DFT results

* SnPbSeTe [P4/mmm], +3% uniaxial strain along [001], other dimensions held: DFT-PBEsol ⟨d_NN⟩ 3.100 angstrom, shortest Pb–neighbor distance in the first coordination shell 3.100 angstrom, distance from lead to the furthest atom in its first coordination sphere 3.209 angstrom
* Ge₄S₅TeSe₂ [Cm], on the lattice of Sn4S5TeSe2: DFT-PBEsol ⟨d_NN⟩ 2.508 angstrom, average Ge-site bond length (6 nearest neighbors) 2.580 angstrom
* HfO2 [P42/mnm], on the lattice of TiO2: DFT-PBE ⟨d_NN⟩ 1.970 angstrom, average Hf-site bond length (6 nearest neighbors) 1.979 angstrom
* cotunnite-type CaH2 [Pnma], +4.5% shear strain between [001] and [100]: DFT-PBE ⟨d_NN⟩ 2.286 angstrom, shortest Ca–neighbor distance in the first coordination shell 2.222 angstrom, distance from calcium to the furthest atom in its first coordination sphere 2.667 angstrom
* Sr2ZrHfO6 [Pmm2], on the lattice of Sr2ZrTiO6: DFT-PBEsol ⟨d_NN⟩ 2.118 angstrom, average Hf-site bond length (5 nearest neighbors) 2.000 angstrom
* MoS₂, ultrathin sheet, -1.5% uniaxial strain along a shortest lattice vector: DFT-PBE ⟨d_NN⟩ 2.405 angstrom, thickness excluding van der Waals radii 3.139 angstrom, shortest Mo–neighbor distance in the first coordination shell 2.405 angstrom, distance from molybdenum to the furthest atom in its first coordination sphere 2.418 angstrom, resulting in-plane strain in the transverse direction 0.361 %
* Ba₄Ti₃O₁₀ [Cmce], +2.4% uniaxial strain along [010], other dimensions held: DFT-PBEsol ⟨d_NN⟩ 2.127 angstrom, shortest Ba–neighbor distance in the first coordination shell 2.711 angstrom, distance from barium to the furthest atom in its first coordination sphere 2.975 angstrom
* MgSnCS [R3m], on the lattice of MgSnCSe: DFT-PBEsol ⟨d_NN⟩ 2.237 angstrom, average S-site bond length (4 nearest neighbors) 2.708 angstrom
* Ta₂SiS₂ [R3̄m], -1.5% biaxial strain in the (0001) plane, other dimensions held: PBE+D3(BJ) ⟨d_NN⟩ 2.487 angstrom, shortest Ta–neighbor distance in the first coordination shell 2.480 angstrom, distance from tantalum to the furthest atom in its first coordination sphere 2.497 angstrom
* LiIrAu [Imma], -3.6% uniaxial strain along [100], other dimensions held: DFT-PBEsol ⟨d_NN⟩ 2.619 angstrom, shortest Ir–neighbor distance in the first coordination shell 2.349 angstrom, distance from iridium to the furthest atom in its first coordination sphere 2.648 angstrom
* WMo₃S₂Se₆ [Cm], -4.5% biaxial strain in the (100) plane, other dimensions held: r2SCAN+D3(BJ) ⟨d_NN⟩ 2.435 angstrom, shortest S–neighbor distance in the first coordination shell 2.372 angstrom, distance from sulfur to the furthest atom in its first coordination sphere 2.379 angstrom
* ZnGeN2 [R3m], on the lattice of ZnSiN2: PBE+D3(BJ) ⟨d_NN⟩ 1.827 angstrom, mean first-shell distance at the Ge site 1.745 angstrom
* ZrTi₇N₈ [C2/m], +1% biaxial strain in the (001) plane, other dimensions held: DFT-PBEsol ⟨d_NN⟩ 2.102 angstrom, shortest Zr–neighbor distance in the first coordination shell 2.197 angstrom, distance from zirconium to the furthest atom in its first coordination sphere 2.200 angstrom
* SiGe3 [P-4m2], -3% biaxial strain in the (001) plane, other dimensions held: DFT-PBEsol ⟨d_NN⟩ 2.369 angstrom, shortest Ge–neighbor distance in the first coordination shell 2.360 angstrom, distance from germanium to the furthest atom in its first coordination sphere 2.398 angstrom
* Hf₃TiSi₈ [C222], +3% biaxial strain in the (001) plane, other dimensions held: DFT-PBE ⟨d_NN⟩ 2.665 angstrom, shortest Hf–neighbor distance in the first coordination shell 2.720 angstrom, distance from hafnium to the furthest atom in its first coordination sphere 3.400 angstrom
* CoVS₂Br₂, ultrathin sheet: DFT (LDA) ⟨d_NN⟩ 2.304 angstrom, thickness excluding van der Waals radii 5.643 angstrom, length of lattice vector a 3.342 angstrom, lattice parameter b 4.437 angstrom, average V-site bond length (6 nearest neighbors) 2.391 angstrom